Calculated properties

Ba₂HfSnO₆ (space group No. 225), evaluated at temperature T = 600 K by r2SCAN meta-GGA => median free path (heat carriers) 8.0 nm, median speed (heat carriers) 2.9 km/s, median lifetime (heat carriers) 3.7 ps
BaMgPF (space group No. 129), evaluated at temperature T = 600 K by r2SCAN meta-GGA => median free path (heat carriers) 9.1 nm, median speed (heat carriers) 2.3 km/s, median lifetime (heat carriers) 5.1 ps
SrIr₂P₂ (space group No. 154), evaluated at temperature T = 300 K by r2SCAN meta-GGA => median free path (heat carriers) 62 nm, median speed (heat carriers) 2.2 km/s, median lifetime (heat carriers) 27 ps
Ca₃YRhO₆ (space group No. 167), evaluated at temperature T = 600 K by r2SCAN meta-GGA => median free path (heat carriers) 5.1 nm, median speed (heat carriers) 3.2 km/s, median lifetime (heat carriers) 1.4 ps